Calculated properties

[r²SCAN+rVV10] MoP(101̄1) on CdO(100), lattice match 2 (remark: this method failed a lab check: work of separation): separation work = 1.60 J/m2
[r²SCAN+rVV10] TaON(111) on ScTaO₄(111̄), lattice match 2: separation work = 2.74 J/m2, shortest distance across the interface = 1.97 angstrom, interface dipole Δ = 0.104 eV
[r²SCAN+U] BiFeO3 [P4mm]: magnetic moment = 0.00 Bohr magnetons per atom; vs experimental value: BiFeO3 (perovskite): saturation moment per atom = 0.01 μB (in a saturating field, 5 K, weak ferromagnetism of canted antiferromagnet, epitaxial film, SQUID magnetometry)
[r²SCAN+rVV10] KI(100) on BeSe(110): separation work = 0.204 J/m2, shortest distance across the interface = 2.59 angstrom, interface dipole Δ = -0.958 eV
[HSE06 with r²SCAN's spin-orbit shift] BiOI/MoO₃ bilayer (remark: unreliable, as it has next to no gap): calculated bandgap of the bottom layer = 3.04 eV, calculated bandgap of the top layer = 2.01 eV
[PBEsol] Ga₆Mo₃Nb₅Lu₄C₆ [Cm, #8], (203̄) surface plane: surface energy σ = 2.00 J/m2
[r²SCAN+rVV10 with HSE06 band edges] KMgF₃(100)/SrTiO₃(100) heterojunction, lattice match 3: valence band discontinuity ΔE_v (positive if higher in the film) = -2.36 eV, conduction band discontinuity ΔE_c (positive if higher in the film) = 4.10 eV
[r²SCAN+rVV10] CaSnF₆(011̄2) on AlAs(110): separation work = 0.677 J/m2, shortest distance across the interface = 1.84 angstrom, interface dipole Δ = -1.36 eV
[PBEsol] YB2C4 [Ibam]: magnetic moment = 0.00 Bohr magnetons per atom
[r²SCAN+rVV10] P-3m1 MgO2H2(0001) on I41/a CaZnF4(101): separation work = 0.761 J/m2, shortest distance across the interface = 1.59 angstrom, interface dipole Δ = -1.56 eV
[r²SCAN+rVV10] ZnSnF₆(112̄0) on MgF₂(100): separation work = 0.909 J/m2, shortest distance across the interface = 1.97 angstrom, interface dipole Δ = 0.557 eV
[r²SCAN+rVV10] InS [Fm-3m], (111) surface (remark: perhaps lowered by a distortion): surface energy σ = 0.14 J/m2
[r2SCAN] Cu3Au-type InPt₃: shear modulus = 68 GPa, tensile modulus = 185 GPa
[HSE06 with spin–orbit coupling] In₀.₈₁₂₅Ga₀.₁₈₇₅As₀.₆₈₇₅P₀.₃₁₂₅/Al₀.₃₇₅In₀.₆₂₅P (substrate: InP(001)): conduction band discontinuity ΔE_c (positive if higher in the second layer) = 0.781 eV, valence band discontinuity ΔE_v (positive if higher in the first layer) = 0.427 eV, calculated bandgap of the first layer = 0.728 eV, calculated bandgap of the second layer = 1.94 eV
[r²SCAN+rVV10] ZnF₂(100) covered by Pt(001) (remark: this method failed a lab check: a work of adhesion's change between two substrates): ideal work of separation (W_sep) = 0.560 J/m2, interfacial work of adhesion (bounded above by 2γ of the metal) = 0.559 J/m2, contact angle = 141 degrees
[r²SCAN+rVV10 with HSE06 band edges] ZnTe(110)/MgO(100) heterojunction: valence band discontinuity ΔE_v (positive if higher in the film) = 1.17 eV, conduction band discontinuity ΔE_c (positive if higher in the film) = -3.49 eV
[r²SCAN+rVV10 with HSE06 band edges] Au(111)/ZnPdF₆(0001) (remark: this method failed a lab check: a barrier's change between two metals on one substrate): n-type Schottky barrier = 0.785 eV, p-type Schottky barrier = 3.12 eV
[r²SCAN+rVV10 with HSE06 band edges] trigonal La₂O₃(0001)/hexagonal ZnS(0001)A [4H polytype] heterojunction: valence band discontinuity ΔE_v (positive if higher in the film) = -1.31 eV, conduction band discontinuity ΔE_c (positive if higher in the film) = 0.525 eV
[r²SCAN+rVV10] KYS₂(0001) on RbTmS₂(0001), lattice match 3: separation work = 1.35 J/m2, shortest distance across the interface = 3.21 angstrom, interface dipole Δ = 0.302 eV
[r2SCAN] Ta5Ga2N [I4/mmm], (105) surface: work function Φ = 4.40 eV
[r²SCAN+rVV10 with HSE06 band edges] Pnma PtSi(011) on Fm-3m LiF(100) (remark: this method failed a lab check: a barrier's change between two metals on one substrate): n-type Schottky barrier = 5.19 eV, p-type Schottky barrier = 6.66 eV
[r²SCAN+rVV10 with HSE06 band edges] HoNiSb(110)/SrS(100) heterojunction (remark: 4f levels left out): valence band discontinuity ΔE_v (positive if higher in the film) = 2.33 eV, conduction band discontinuity ΔE_c (positive if higher in the film) = -0.672 eV
[r²SCAN+rVV10] ScS(100) on Nb₃Au(100): separation work = 2.12 J/m2, shortest distance across the interface = 2.40 angstrom, Φ(film) − Φ(substrate) = -1.10 eV
[HSE06 with spin–orbit coupling] Al₀.₁₂₅Ga₀.₈₇₅As₀.₆₂₅Sb₀.₃₇₅/In₀.₅₆₂₅Ga₀.₄₃₇₅As₀.₈₁₂₅Sb₀.₁₈₇₅ (substrate: In₀.₅₆₂₅Ga₀.₄₃₇₅As₀.₈₁₂₅Sb₀.₁₈₇₅(001)): conduction band discontinuity ΔE_c (positive if higher in the second layer) = -0.428 eV, valence band discontinuity ΔE_v (positive if higher in the first layer) = 0.146 eV, calculated bandgap of the first layer = 0.604 eV, calculated bandgap of the second layer = 0.321 eV